First-principles data

| Formula | System | Method | Remark | +1/0 CTL relative to the Si₀.₇₅Ge₀.₂₅ VBM [eV] |
|---|---|---|---|---|
| a regular Si-Si bond with added Cl near the interface of SiO2 on Si0.75Ge0.25(001) strained to Si | 1.6 Å into the Si0.75Ge0.25 from interface 1 | TASK | one site in one model; one charge is only metastable; the passivant doesn't stay bonded at the defect; the defect moves or rebonds away from this site; its depth differs with its charge; the same calculation in HSE06 missed its lab check | -0.30 |